Calculations on Ga₄GeSe₄ (201) [Pa3̄, #205] with r2SCAN meta-GGA yield a surface energy of 0.6 J/m2.
With DD-r2SCANH with spin-orbit coupling, we obtain for Tl2Ba2Mg11Sb2F34 [P-1] an excess of the least direct gap over the band gap by DD-r2SCANH of 0.01 eV.